Compound; System; Theory; Remark; Partial-Hessian imaginary frequency (remaining host atoms fixed) [cm⁻¹]; Nb–O distance for the scissile bond (attacked to departing atom) [Å]; Distance between the attacked Nb and the N of the molecule [Å]; Distance between the N of the molecule and the transferred H [Å]; O(leaving)–H(transferred) distance [Å]
Nb2O5 with an amorphous structure; reaction Nb-O + NH3 → Nb-NH2 + H-O of one molecule with one Nb-O bond, TS for attack on Nb with 5 O ligands, at one bond of length 1.84 Å selected for a low transition state, leaving O attached to 2 Nb at 132° relative to the bond; r2SCAN+rVV10; "a learned potential made the glass; other bonds change too"; 778; 3.79; 2.18; 1.40; 1.11